Computed values

| crystal | symmetry | method | mean density of states in a window of roughly ±0.2 eV centred on EF [states/eV per atom] |
|---|---|---|---|
| ScAu₃Al₂ | P4/mmm | vdW-DF-C09 | 0.392 |